First-principles data

compound & space group & system & theory & remark & result \\
\hline
Al(CH3)Cl2* → Al(CH3)Cl* + Cl* on Al/Ru-terminated RuAl(110) & - & - & rev-vdW-DF2 & this method missed its lab check & Ea from the adsorbed reactant 0.12 eV; Ea,app (from the gas-phase reactant) -2.01 eV \\
θ-Al2O3 & - & vacant aluminum site, at the Al site with 4 O neighbors (average distance 1.77 Å), spin moment 2 μB in the -1 charge state and 1 μB in the -2 charge state, with the -2 charge state in a metastable structure & HSE06 hybrid DFT & - & ε(-1/-2) − Ev 2.42 eV; Ec − ε(-1/-2) 4.16 eV \\
ferroelectric orthorhombic HfO2 & - & strontium-on-hafnium substitution paired with a strontium-on-hafnium substitution, charge 0, spin 1, about C1 symmetry, nucleus: O with 2 Hf at 2.02 to 2.07 Å, 1 O at 2.23 Å and 1 Sr at 2.57 Å, 3.14 Å from the atom with the most spin & HSE06 hybrid DFT & the electron may be partly the host's own & ¹⁷O isotropic hyperfine coupling constant -25.9 MHz; electron–nuclear dipolar coupling constant T for ¹⁷O (A∥ = A_iso + 2T) -40.8 MHz; ¹⁷O quadrupole coupling constant -8.70 MHz; quadrupolar asymmetry parameter ηQ 0.43; spin density integrated over the atom's Voronoi cell 0.512 electrons; PAW-sphere s spin population of the atom 0.010 electrons \\
peroxyacetic acid/HF oxidation of the Si-Si bond in the silicon cluster model SiH(SiH3)F-SiH3, in water & - & stepwise oxidation mechanism, with 3 additional explicit waters, etchant as a preformed complex at 1 M & r²SCAN-D4/SMD//B3LYP-D4 & this method missed its lab check; the change with temperature is unreliable & lg(k/s⁻¹) per bond from Eyring theory at 80 °C and c(preassociated etchant) = 1 mol/L 5.9 \\
bare Si(111), with adatoms and rest atoms (2×2) & - & surface Si atom (bonded to 4 Si, and to Cl of the adsorbate; 0.1 Å above the adsorbate-free surface's top heavy atom) beside intact adsorbed HfCl4, surface coverage 0.65 nm⁻² & r²SCAN ΔSCF on r²SCAN+rVV10 geometries & its lab check passed, but had no case like this; the real surface's full reconstruction is left out; partly dissociated, with a bond stretched by over 18%; at best metastable, as a reacted form is lower & Si 2p3/2 BE (vs. E_vac of the adsorbate-free surface, one-point calibration to experiment) 105.08 eV; Si 2p3/2 core-level shift with respect to the substrate line 1.01 eV; initial-state contribution to the Si 2p3/2 core-level shift relative to the substrate peak 1.13 eV; relaxation contribution to the Si 2p3/2 chemical shift with respect to the substrate peak -0.12 eV \\
an O vacancy with added H near the interface of amorphous ZrO2 on amorphous SiO2 & - & 1.2 Å into the amorphous ZrO2 from interface 1 & HSE06 hybrid DFT & one site in one model; shallow levels aren't counted; the passivant doesn't stay bonded at the defect; includes a wider rearrangement of the stack; its depth differs with its charge & stable charge state at the VBM of amorphous ZrO2 3 e; charge state of lowest formation energy at the conduction band minimum of amorphous ZrO2 1 e \\
amorphous 4:2:3 indium-gallium-zinc oxide & - & O atom (neighbours Ga at 2.04 Å (which has 5 O), Zn at 2.06 Å (4 O), In at 2.11 Å (4 O), In at 2.26 Å (6 O); 2.77 Å from the defect) at an O vacancy (charge +2; the missing O was bonded to 1 In, 1 Ga and 1 Zn; nearest metals In at 2.3 Å, Zn at 2.7 Å, Zn at 2.7 Å, Ga at 3.2 Å and Ga at 3.4 Å), broadening = 1 eV, energy calibrated to expt. ZnO peak & r²SCAN with half a core hole & not checked against measurements; a learned potential made the glass; includes a lasting rearrangement of the glass & O K-edge XANES peak height (absolute cross section, peak 1 of 3) 1.04 Mb; peak absorption cross section at the oxygen K edge (2nd peak out of 3) 0.95 Mb; O K-edge absorption cross section at the 3rd of 3 peaks 0.61 Mb \\
aqueous reaction of the HF2⁻ ion with TiF3-NH2 (a model cluster for the oxidised surface of titanium nitride) that breaks the Ti–N bond & - & extra explicit waters: 3, etchant: 1 M, path: new group binds to the metal first & ωB97M-V/SMD//B3LYP-D4 & this method missed its lab check; another path, with a much lower barrier, may be taken instead; the metal has fewer neighbors than in many solids, so may react far more easily than its film; the metal may hold too few waters; ωB97M-V's barriers on metals are below measured ones & gas-phase electronic contribution to the activation free energy at 25 °C -4.8 kJ/mol; continuum solvation term of the activation Gibbs energy ΔG‡ at 25 °C 54.7 kJ/mol; contribution of the zero-point energy change to the free energy of activation at 25 °C -4.5 kJ/mol; finite-temperature enthalpy correction to the Gibbs free energy barrier (without ZPVE) at 25 °C 0.1 kJ/mol; −TΔS‡ at 25 °C -0.1 kJ/mol \\
aluminum nitride AlN & - & nickel-on-aluminum substitution, defect conc. 1E20/cm3, q = -1, 2 unpaired e⁻, directional avg., excl. free-carrier scattering & PBEsol (partly with r²SCAN force constants) + T-matrix and Boltzmann transport & the same calculation in r2SCAN missed its lab check on dopants that give free carriers; leaves out scattering by the defect's spin or reorientation; from a small supercell, whose images affect the defect strongly; sensitive to a small gap between the defect's levels & κL (300 K, defect mass perturbation only) 201 W m⁻¹ K⁻¹ \\
an O vacancy with added 2 H near the interface of amorphous SiO2 on amorphous InGaZnO4 & - & 5.6 Å into the amorphous SiO2 from interface 2 & HSE06 hybrid DFT & one site in one model; a metastable level; this method missed its lab check & (+2/0) charge transition level above the VBM of amorphous InGaZnO4 1.71 eV \\
pristine (0001) facet of β-phase Si3N4 & - & N atom (bonded to 2 H and N) of intact adsorbed N2H4, surface coverage 0.67 nm⁻² & r²SCAN on r²SCAN+rVV10 geometries & the surface is metastable, as it has a lower form & ground-state Bader charge of N -0.77 e; Bader charge of N with the core hole (hole charge included) -0.88 e; adsorbate's uptake of Bader electrons in response to core ionisation (overstates the charge transfer) 0.21 \\
amorphous 3:1:1 indium-gallium-zinc oxide & - & O atom (bonded to 3 In and 1 Zn at 2.02 to 2.33 Å), defect-free, melt-quenched sample 5 & r²SCAN with semicore states & such values missed their lab check; a learned potential made the glass & ¹⁷O QCC (C_Q) 4.86 MHz \\
P on Si's site near the interface of SiO2 on the polar faces of 4H-SiC & - & 0.8 Å into the 4H-SiC from interface 1, the Si face, (0001), of 4H-SiC against SiO2 & r2SCAN meta-GGA & one site in one model; a metastable level in HSE06; the same calculation in HSE06 missed its lab check & ε(+1/0) − E_VBM, 4H-SiC 2.60 eV; ε(0/-1) − E_VBM, 4H-SiC 2.07 eV \\
SiH3Cl* dissociation to SiH3* + Cl* on the (111) face of Si-terminated CoSi2 carrying 3.6 CO per nm² & - & surface cell area 1.12 nm² & harmonic transition-state theory on RPBE//rev-vdW-DF2 & the reactant is unbound in this method, so this means little & base-10 logarithm of the forward reaction rate constant in s⁻¹ at 200 °C 0.0; base-10 logarithm of the forward reaction rate constant in s⁻¹ at 300 °C 2.0; base-10 logarithm of the forward reaction rate constant in s⁻¹ at 400 °C 3.4 \\
reaction Ir(Cp)* → Ir(cyclo[CCHCHCHCH])* + H* on Ir(211) & - & - & harmonic transition-state theory on RPBE//rev-vdW-DF2 & an adsorbate's ring lies on the surface, and has nearly left its metal & log10 of the reverse rate coefficient in s⁻¹ per surface site at 300 °C, for unit coverages of the reacting species 6.7 \\
monoclinic Ga2O3 & - & calcium-on-gallium substitution paired with a fluorine-on-oxygen substitution, charge +1, spin 1/2, on the O site with 3 Ga at a mean 1.91 Å and the Ga site with 6 O at a mean 2.00 Å, about C1 symmetry, nucleus: Ga with 6 O at 1.93 to 2.07 Å, 2.07 Å from the atom with the most spin & DD-PBE0 on HSE06 geometries & - & ⁶⁹Ga quadrupolar coupling constant CQ 15.6 MHz; spin density integrated over the atom's Voronoi cell -0.005 electrons \\
gas-phase ligand exchange Ir(acac)(cod) + AlCl3 → Ir(cod)Cl + Al(acac)Cl2 & - & acac: acetylacetonate, cod: 1,5-cyclooctadiene & r²SCAN-D4//ωB97X-D3(BJ) & not checked against measurements & enthalpy of reaction at 298 K -70.1 kJ/mol \\
rutile SnO2 & P42/mnm & calcium-on-tin substitution, charge 0, spin 1, about C2v symmetry, nucleus: O with 2 Sn at 2.13 to 2.14 Å and 1 Ca at 2.38 Å, with the most spin, mean of 2 alike & HSE06 hybrid DFT & - & ¹⁷O isotropic hyperfine coupling constant -24.8 MHz; electron–nuclear dipolar coupling constant T for ¹⁷O (A∥ = A_iso + 2T) -65.9 MHz; ¹⁷O quadrupole coupling constant -14.3 MHz; quadrupolar asymmetry parameter ηQ 0.53; spin density integrated over the atom's Voronoi cell 0.906 electrons; PAW-sphere s spin population of the atom 0.013 electrons \\
an intermediate of the gas-phase ligand exchange Zr(N(CH3)2)4 + AlH3 → ZrH(N(CH3)2)3 + AlH2(N(CH3)2) & - & singlet, with both the old and the new bonds & ωB97M-V//ωB97X-D3(BJ) & not checked against measurements & enthalpy relative to the separated reactants at 298 K -166.7 kJ/mol \\
4H-SiC & P63mc & B on C's site next to P on Si's site, 4H polytype, charge +1, spin 1/2, on the quasi-cubic site of C and the quasi-cubic site of Si, about C1 symmetry, nucleus: C with 4 Si at 1.89 to 1.91 Å, 3.07 Å from the atom with the most spin, mean of 2 alike & r²SCAN on HSE06 geometries & in a test radical the isotropic part was over 25% off the all-electron value & isotropic HFCC for ¹³C 21.1 MHz; dipolar ¹³C hyperfine coupling constant T (A∥ = a_iso + 2T) 10.8 MHz \\
gaseous Si(SiH3)Cl3 & - & name: trichloro(silyl)silane & G0W0@ωB97X-D3(BJ)//ωB97X-D3(BJ) & - & binding energy of occupied level 1, counted from the highest, with levels of like energy grouped 10.9 eV; binding energy of occupied level 2, counted from the highest, with levels of like energy grouped 11.9 eV; binding energy of occupied level 3, counted from the highest, with levels of like energy grouped 12.2 eV; binding energy of occupied level 4, counted from the highest, with levels of like energy grouped 12.9 eV; binding energy of occupied level 5, counted from the highest, with levels of like energy grouped 13.3 eV; binding energy of occupied level 6, counted from the highest, with levels of like energy grouped 13.9 eV \\
amorphous 1:4:1 indium-gallium-zinc oxide & - & O atom (bonded to 1 In, 1 Ga and 1 Zn; 3.28 Å from the defect) at interstitial H (charge -1; as a hydroxyl; nearest metals Ga at 2.3 Å, Zn at 2.6 Å, Ga at 2.6 Å, In at 2.8 Å and Zn at 2.9 Å) & r2SCAN meta-GGA & not checked against measurements; a learned potential made the glass; metals trap two of the electrons, and in HSE06 such forms are almost never as stable as charge +1; includes a lasting rearrangement of the glass; without the cell's charged background, about 0.2 eV higher per unit of positive charge; with the core hole its sign may differ & O 1s XPS binding energy shift (initial-state approximation) referenced to the mean of all O sites in the defect-free film -0.03 eV; initial-state ΔBE(O 1s) vs. the same atom without the defect 0.05 eV \\
monoclinic ZrO2 & P21/c & P on O's site, on the 4e site with 3 Zr + 1 O neighbours at a mean 2.21 Å & r2SCAN meta-GGA & - & net atomic charge of P from Bader analysis, defect charge state +7 3.78 e \\
BCl3 on copper (100) covered by half a monolayer of Cl in fourfold hollow sites (c(2×2) overlayer) & - & molecular adsorption, coverage 0.99 nm⁻² & r²SCAN+rVV10 & - & E_def(surface) 0.00 eV; adsorbate strain energy (distortion/interaction analysis) 0.00 eV; interaction term of the adsorption energy, with adsorbate and surface in their deformed geometries -0.33 eV; adsorption energy contribution from nonlocal vdW correlation -0.25 eV; adsorption-induced change in zero-point energy 0.01 eV; top harmonic vibrational wavenumber of the adsorbate 944 cm⁻¹ \\